DFT results

Formula & Symmetry & Method & Result \\
\hline
Nb$_{6}$IrAl & Pm-3 & DFT-r2SCAN & second-order elastic constant C$_{11}$ 372 GPa; second-order elastic constant C$_{12}$ 115 GPa; second-order elastic constant C$_{44}$ 77.0 GPa \\
NiSnSb & Pmn21 & DFT-r2SCAN & partial DOS of Ni 3d states at E$_{F}$ per eV and Ni atom 0.19; partial DOS of Sn 5s states at E$_{F}$ per eV and Sn atom 0.033; partial DOS of Sn 5p states at E$_{F}$ per eV and Sn atom 0.24; partial DOS of Sb 5s states at E$_{F}$ per eV and Sb atom 0.027; partial DOS of Sb 5p states at E$_{F}$ per eV and Sb atom 0.34 \\